Calculated properties

Formula & Symmetry & Method & Result \\
\hline
Ti6CO2N3 & C2/m & r2SCAN & ħω_p 4.11 eV; v_F,rms 3.78 ×10⁵ m/s; bulk resistivity × electron mean free path 11.8 ×10⁻¹⁶ Ω m²; minimum plasma frequency 3.07 eV; maximum plasma frequency 4.90 eV; resistivity scaling figure of merit ρλ for the best axis 8.53 ×10⁻¹⁶ Ω m² \\
TlNi2S3 & P-3m1 & r2SCAN & calculated lowest direct bandgap including spin-orbit interaction 0.46 eV \\
Sr₆As₃N & P2₁/c & r²SCAN+rVV10 & linear pressure coefficient of E_g 36.6 meV/GPa; calculated volume deformation potential of the band gap a_V -1.55 eV; calculated direct-gap volume deformation potential a_V -2.04 eV; bulk modulus under hydrostatic loading 42.3 GPa \\
Tl3Bi3PuS8 & R-3m & HSE06 & calculated band gap 1.17 eV \\
Rb5AuO2Se & P4/mmm & r²SCAN+rVV10 & CBM effective mass 1.00 m_0 \\
Ba₂Ir₂Sn₂N & C2/m & r2SCAN & imaginary dielectric function ε_2 (interband only) at 3 eV 8.5; imaginary dielectric function ε_2 (interband only) at 5 eV 5.6 \\
MnV₂TeO₇ & P1̄ & HSE06 & calculated band gap 2.80 eV \\
Al10Si2O19 & Pm & r2SCAN & Pugh's ratio B/G 1.80; longitudinal sound velocity 8.49 km/s; transverse speed of sound 4.79 km/s; mean sound velocity v_m 5.33 km/s; θ_D 710 K; minimum phonon thermal conductivity 2.0 W/m·K \\
SrIrPtAl2 & P4/nmm & r2SCAN & iridium 5d occupation number per atom 8.3; occupied Ir 5d band center relative to the Fermi level -2.58 eV; platinum 5d occupation number per atom 9.2; occupied Pt 5d band center relative to the Fermi level -3.77 eV; aluminum 3p occupation number per atom 2.2; occupied Al 3p band center relative to the Fermi level -3.32 eV \\
Zr₃Se₄ & P6₃/m & r²SCAN+rVV10 & V_zz(Zr) 3.99 ×10²¹ V/m²; asymmetry parameter of the electric field gradient at Zr 0.72; magnitude of C_Q(Zr) 17.0 MHz; highest Zr NQR frequency 4.71 MHz \\
Li₃Co₃(PO₄)₄ & P1 & r²SCAN+U & Weiss temperature -61 K \\
BaCu₂Se₂ & I4/mmm & r2SCAN & linear pressure coefficient of E_g -19.1 meV/GPa; calculated volume deformation potential of the band gap a_V 1.17 eV; calculated direct-gap volume deformation potential a_V 1.17 eV; bulk modulus under hydrostatic loading 61.6 GPa \\
SrYAg₂ & P4/mmm & r2SCAN & mean atoms-in-molecules (AIM) basin volume for Sr 21.6 Å3; mean atoms-in-molecules (AIM) basin volume for Y 17.3 Å3; mean atoms-in-molecules (AIM) basin volume for Ag 33.8 Å3 \\
C₁₆H₁₉NO₄ & P2₁ & r²SCAN+rVV10 & energy above the hull (EAH) 224 meV/atom; cohesive energy 4.80 eV/atom; crystallographic density D_x 1.35 g/cc \\
UNi₄Al & F4̄3m & r2SCAN & d_NN(Ni–Ni) 2.39 angstrom; Ni–Al nearest-neighbor distance 2.84 angstrom; U–Ni nearest-neighbor distance 2.84 angstrom \\
TmWC2 & Pnma & r2SCAN & reflectivity (450 nm) 44 %; reflectivity (550 nm) 48 %; reflectivity (633 nm) 48 %; reflectivity (650 nm) 48 % \\
Hf₃PtC & Cmcm & r2SCAN & hyperbolic spectral bandwidth Δ(ħω) 0.00 eV; average interband dielectric loss factor ε″ over the 800–2500 nm band 37 \\
Cs₂RbBAs₂ & C2/c & r²SCAN+rVV10 & calculated band gap 1.74 eV \\
Sc₂Ni₃Ga₅ & Cmc2₁ & r2SCAN & ΔH_f -0.58 eV/atom \\
SbAs3 & R-3m & r²SCAN+rVV10 & arsenic 4p occupation number per atom 3.3; occupied As 4p band center relative to the Fermi level -4.09 eV \\
PbBOF₃ & P2₁/c & r²SCAN shifted to the HSE06 gap with spin–orbit coupling & long-wavelength refractive index 1.78; high-frequency dielectric constant ε_∞ 3.16; refractive index at a wavelength of 589 nm 1.80; long-wavelength Δn 0.022; birefringence value (Δn) at λ = 589 nm 0.025; Abbe number (ν_d) 42 \\
V2CrRh & P4/mmm & r2SCAN & average vanadium spin moment with its induced spin polarisation included 1.59 Bohr magnetons; average chromium spin moment with its induced spin polarisation included 2.11 Bohr magnetons \\
ScFePd₆ & Fm3̄m & r2SCAN & ε′(633 nm) 5.1; Im(ε) at 633 nm 27 \\
Sc₂Pd₃Ga & P3̄m1 & r2SCAN & cell volume per atom 16.6 Å^3/atom \\